Computed values

We ran HSE06 hybrid DFT on a neutral Pd vacancy (V<sub>Pd</sub>) in Ga<sub>2</sub>ZnPdSr in No. 119 (25-atom cell, from the pure elements) (remark: doubtful: it includes the strain energy of another functional's geometry) and found that its energy of formation is 1.75 eV.

We ran OFR2 on a neutral Ti antisite on the Ru site (Ti<sub>Ru</sub>) in RuTiO<sub>3</sub> in No. 148 (40-atom cell, from the pure elements) (remark: doubtful: it includes the strain energy of another functional's geometry) and found that its energy of formation is -5.44 eV.